formula  symmetry  case  method  result  experiment
GaAl2B3Sb6  P3m1  -  MACE-MPA-0 (machine-learned potential)  elastic stiffness c44 25.91 GPa; Poisson's ratio (Voigt–Reuss–Hill average) 0.322; Vickers hardness predicted by an empirical model 4.070 GPa; vL (polycrystal) 4.451 km/s; polycrystalline shear wave velocity 2.283 km/s; elastic-constant Debye temperature TD 264.9 K  -
Zr2Ti2VN5  R-3m  -  SevenNet-0 (machine-learned potential)  elastic stiffness c44 121.0 GPa; Poisson's ratio (Voigt–Reuss–Hill average) 0.314; vL (polycrystal) 7.506 km/s; polycrystalline shear wave velocity 3.910 km/s; elastic-constant Debye temperature TD 592.4 K  -
SbScSe2Te  R3m  -  PET-OMAD-S+D3(BJ) (machine-learned potential)  elastic stiffness c44 46.93 GPa; Poisson's ratio (Voigt–Reuss–Hill average) 0.241  -
ZrZn3  Pm-3m  -  WC  elastic stiffness c44 78.74 GPa; Poisson's ratio (Voigt–Reuss–Hill average) 0.298; vL (polycrystal) 4.923 km/s; polycrystalline shear wave velocity 2.639 km/s; elastic-constant Debye temperature TD 348.2 K  -
ScAlO3  R3m  -  SevenNet-0 (machine-learned potential)  elastic stiffness c44 115.2 GPa; Poisson's ratio (Voigt–Reuss–Hill average) 0.297; vL (polycrystal) 9.056 km/s; polycrystalline shear wave velocity 4.864 km/s; elastic-constant Debye temperature TD 735.1 K  ScAlO3 (Pnma): transverse speed of sound 4.86 km/s (polycrystal, bulk density 4.15 g/cm3); ScAlO3 (perovskite, Pnma): longitudinal speed of sound 10.08 km/s (isotropic aggregate)
Pb2SnSe3  P-3m1  on the lattice of Pb2SnS3  SevenNet-0 (machine-learned potential)  elastic stiffness c44 47.12 GPa; Poisson's ratio (Voigt–Reuss–Hill average) 0.364; vL (polycrystal) 3.509 km/s; polycrystalline shear wave velocity 1.621 km/s; elastic-constant Debye temperature TD 182.6 K  -
TiAs  Fm-3m  -  AM05  elastic stiffness c44 40.41 GPa; Poisson's ratio (Voigt–Reuss–Hill average) 0.275; vL (polycrystal) 5.986 km/s; polycrystalline shear wave velocity 3.336 km/s; elastic-constant Debye temperature TD 432.2 K  -
ordered MgS0.5Se0.5  P-4m2  -  CHGNet 0.3.0 (machine-learned potential)  elastic stiffness c44 10.11 GPa; Poisson's ratio (Voigt–Reuss–Hill average) 0.439; vL (polycrystal) 4.773 km/s; polycrystalline shear wave velocity 1.573 km/s; elastic-constant Debye temperature TD 182.0 K  -
MgBr2  R-3m  -  PET-MAD-S 1.6+D3(BJ) (machine-learned potential)  elastic stiffness c44 5.64 GPa; Poisson's ratio (Voigt–Reuss–Hill average) 0.241  -
Pb4SeSTe2  P4/mmm  -  PET-OMAD-S (machine-learned potential)  elastic stiffness c44 9.38 GPa; Poisson's ratio (Voigt–Reuss–Hill average) 0.296  -
W3Mo5N8  P-3m1  -  PET-OMAD-S (machine-learned potential)  elastic stiffness c44 221.9 GPa; Poisson's ratio (Voigt–Reuss–Hill average) 0.268; vL (polycrystal) 7.166 km/s; polycrystalline shear wave velocity 4.035 km/s; elastic-constant Debye temperature TD 622.4 K  -
w-AlN  -  constrained to the GaN lattice  PET-MAD-S 1.6 (machine-learned potential)  elastic stiffness c44 108.0 GPa; Poisson's ratio (Voigt–Reuss–Hill average) 0.172; vL (polycrystal) 10.08 km/s; polycrystalline shear wave velocity 6.345 km/s; elastic-constant Debye temperature TD 924.8 K  unstrained AlN (P63mc): Poisson's ratio 0.25 (ceramic, 298 K), transverse speed of sound 6.27 km/s (ceramic, hot pressed, 1% porosity), Debye temperature 950 K; unstrained AlN (hexagonal, P63mc): C44 118 GPa (single crystal, 298 K); unstrained AlN (wurtzite, P63mc): longitudinal speed of sound 10.127 km/s
Pd  Fm-3m  -  GGA-PBE  elastic stiffness c44 66.46 GPa; Poisson's ratio (Voigt–Reuss–Hill average) 0.377; vL (polycrystal) 4.456 km/s; polycrystalline shear wave velocity 1.983 km/s; elastic-constant Debye temperature TD 267.3 K  C44 71.73 GPa (fcc, single crystal, 300 K, adiabatic), Poisson's ratio 0.39 (fcc, 298 K, annealed), longitudinal speed of sound 4.599 km/s (298 K, quasi-isotropic), transverse speed of sound 1.958 km/s (298 K, quasi-isotropic), Debye temperature 274 K (bulk value)
AlBAsSb  R3m  -  PET-OMAD-S (machine-learned potential)  elastic stiffness c44 41.18 GPa; Poisson's ratio (Voigt–Reuss–Hill average) 0.248; Vickers hardness predicted by an empirical model 7.272 GPa; vL (polycrystal) 5.500 km/s; polycrystalline shear wave velocity 3.183 km/s; elastic-constant Debye temperature TD 384.5 K  -
MnFeCo6  P4/mmm  -  SevenNet-0 (machine-learned potential)  elastic stiffness c44 94.34 GPa  -
Ti2CuAl  P4/mmm  -  PET-OMat-S (machine-learned potential)  elastic stiffness c44 91.92 GPa; Poisson's ratio (Voigt–Reuss–Hill average) 0.354; vL (polycrystal) 5.722 km/s; polycrystalline shear wave velocity 2.720 km/s; elastic-constant Debye temperature TD 367.6 K  -
RuIrNi2Si8  P4/mmm  -  PET-OMat-S (machine-learned potential)  elastic stiffness c44 54.04 GPa; Poisson's ratio (Voigt–Reuss–Hill average) 0.367; vL (polycrystal) 5.896 km/s; polycrystalline shear wave velocity 2.701 km/s; elastic-constant Debye temperature TD 372.9 K  -
LaBiAl2O6  P-3m1  -  MACE-MPA-0+D3(BJ) (machine-learned potential)  elastic stiffness c44 108.6 GPa  -
Fe4PbSi3  R3  -  MACE-MPA-0 (machine-learned potential)  elastic stiffness c44 55.31 GPa  -
YGaN2  R-3m  -  PET-MAD-S 1.6 (machine-learned potential)  elastic stiffness c44 70.79 GPa; Poisson's ratio (Voigt–Reuss–Hill average) 0.354; vL (polycrystal) 6.385 km/s; polycrystalline shear wave velocity 3.033 km/s; elastic-constant Debye temperature TD 444.7 K  -
BePbS2  P4/mmm  -  PET-OMat-S (machine-learned potential)  elastic stiffness c44 24.93 GPa; Poisson's ratio (Voigt–Reuss–Hill average) 0.274; vL (polycrystal) 4.371 km/s; polycrystalline shear wave velocity 2.439 km/s; elastic-constant Debye temperature TD 292.6 K  -
SrBaZr2O6  I-42m  -  rigid-ion Morse (force field)  elastic stiffness c44 77.80 GPa  -
SnC9Si6  P3m1  -  PET-MAD-S 1.6 (machine-learned potential)  elastic stiffness c44 12.32 GPa  -
LuPd2  I4/mmm  -  PET-OMat-S (machine-learned potential)  elastic stiffness c44 32.41 GPa; Poisson's ratio (Voigt–Reuss–Hill average) 0.395  -
BaSrGe2O6  P4/mmm  -  SevenNet-0 (machine-learned potential)  elastic stiffness c44 121.1 GPa  -
Ge3C  P3m1  -  GFN1-xTB (tight binding)  elastic stiffness c44 36.58 GPa  -
HfNbSi2O8  I-4m2  -  MACE-MPA-0 (machine-learned potential)  elastic stiffness c44 93.82 GPa; Poisson's ratio (Voigt–Reuss–Hill average) 0.309; vL (polycrystal) 7.491 km/s; polycrystalline shear wave velocity 3.936 km/s; elastic-constant Debye temperature TD 589.5 K  -
RbN2  I4/mmm  -  GGA-PBEsol  elastic stiffness c44 4.69 GPa  -
CsCr2P2  I4/mmm  -  PET-OMat-S (machine-learned potential)  elastic stiffness c44 15.40 GPa; Poisson's ratio (Voigt–Reuss–Hill average) 0.187; vL (polycrystal) 3.749 km/s; polycrystalline shear wave velocity 2.326 km/s; elastic-constant Debye temperature TD 265.1 K  -
MgZnSi2O6  R3  -  SevenNet-l3i5 (machine-learned potential)  elastic stiffness c44 58.45 GPa; Poisson's ratio (Voigt–Reuss–Hill average) 0.288; vL (polycrystal) 8.393 km/s; polycrystalline shear wave velocity 4.577 km/s; elastic-constant Debye temperature TD 725.6 K  -
NaSbS2  R-3m  -  MACE-MPA-0 (machine-learned potential)  elastic stiffness c44 25.32 GPa; Poisson's ratio (Voigt–Reuss–Hill average) 0.258; vL (polycrystal) 4.416 km/s; polycrystalline shear wave velocity 2.523 km/s; elastic-constant Debye temperature TD 291.4 K  -
MnFe2NiGe2  P3m1  -  MACE-MPA-0 (machine-learned potential)  elastic stiffness c44 43.06 GPa  -